## GeSb3 in R-3m
DFT-PBEsol results
density of states within about 0.2 eV of the Fermi energy: 0.437 states/eV per atom

## AuNi4Ti in F-43m, at a pressure of 5 GPa
DFT-r2SCAN results
density of states within about 0.2 eV of the Fermi energy: 0.599 states/eV per atom

## PuRhAl in P-62m
DFT-r2SCAN results
remark: not the ground state
density of states within about 0.2 eV of the Fermi energy: 1.190 states/eV per atom
spin polarisation near the Fermi level: 36.01 %
maximum spin magnetic moment on a single atom: 5.023 μ_B

## AlLaZn3 in I4mm, -1.6% uniaxial deformation along [110]
HLE17 results
density of states within about 0.2 eV of the Fermi energy: 0.645 states/eV per atom

## Al3Cu2NiSc2Zr in Amm2
DFT-r2SCAN results
density of states within about 0.2 eV of the Fermi energy: 0.508 states/eV per atom

## BRu6Si2 in P-62m
DFT-r2SCAN results
density of states within about 0.2 eV of the Fermi energy: 0.729 states/eV per atom

## Sb2Te3 in R-3m, +1.5% biaxial strain in the (10-10) plane
rev-vdW-DF2 results
density of states within about 0.2 eV of the Fermi energy: 0.260 states/eV per atom
elastic strain energy: 2.273 meV per atom
mean in-plane normal stress in the tension-positive convention: 0.836 GPa

## Ag4Au5Bi in P3m1
HISS results
density of states within about 0.2 eV of the Fermi energy: 0.221 states/eV per atom